Formula; Theory; Remark; Common logarithm of the unimolecular rate coefficient in the high-pressure limit (s⁻¹), 200 °C; Common logarithm of the unimolecular rate coefficient in the high-pressure limit (s⁻¹), 300 °C; Common logarithm of the unimolecular rate coefficient in the high-pressure limit (s⁻¹), 400 °C
gas-phase reaction BiH2Br → BiH + HBr; transition-state theory on PBE0-D3(BJ)//ωB97M-V; "not checked against measurements; the products need a change of spin"; -0.8; 1.7; 3.5